First-principles data

Q: What does WC give for Nb replacing Mo (NbMo) in WMoO6 (P4mm) (1 out of 4)?
A: The ΔE_sub is -0.90 eV.

Q: What does PBE+D3(BJ) give for W replacing vanadium (W_V) in SbVSe4 (P-6m2) (1 out of 4)?
A: The ΔE_sub is 0.74 eV.

Task: estimate the DFT-PBEsol result for Cl replacing O (ClO) in Y2CO (R-3m) (1 out of 7) (remark: doubtful).
Answer: ΔE_sub 3.00 eV

Q: What does SevenNet-0+D3(BJ) (machine-learned potential) give for I substituting for Se in beta-InSe (P63/mmc) (1 in 16)?
A: The ΔE_sub is -0.15 eV.

Task: estimate the MACE-MPA-0 (machine-learned potential) result for Al replacing Sn (AlSn) in Nb4Co4Sn3Pb (P-43m) (1 out of 6).
Answer: ΔE_sub 0.20 eV

Task: estimate the PET-OMAD-S (machine-learned potential) result for Ta replacing Nb (TaNb) in TiNbN2 (Pmm2) (1 out of 8).
Answer: ΔE_sub -0.05 eV

Task: estimate the AM05 result for Se replacing As (SeAs) (site 2 of 3) in Ga4AlP2As3 (Cm) (1 out of 9) (remark: doubtful: it includes the strain energy of another functional's geometry).
Answer: ΔE_sub 0.44 eV

Task: estimate the PET-OMAD-S (machine-learned potential) result for Ir replacing Ru (IrRu) in RuNiGe2 (Pmn21) (1 out of 8).
Answer: ΔE_sub -0.02 eV

Task: estimate the DFT-PBEsol result for Cu replacing Hg (CuHg) (next to 3 Se and 1 Te) in Hg2SeTe (R3m) (1 out of 14).
Answer: ΔE_sub 0.45 eV

Task: estimate the DFT-PBE result for Bi substituting for Sn (next to 4 Ge) in Sn2GeSi (P3m1) (1 in 16) (remark: doubtful: it includes the strain energy of another functional's geometry).
Answer: ΔE_sub 0.66 eV

Task: estimate the DFT-PBEsol result for Sb substituting for Ni in NiAl2O4 (Fd-3m) (1 in 4).
Answer: ΔE_sub 0.66 eV

Task: estimate the DFT (LDA) result for Ga substituting for Li in LiSb (P4/mmm) (1 in 16) (remark: doubtful: it includes the strain energy of another functional's geometry).
Answer: ΔE_sub 1.48 eV